Simulation summary

rhombohedral LiTl2LuF6 (R-3m) was studied in hybrid DFT (HSE06), where its volume per atom equals 17.6 Å³ per atom.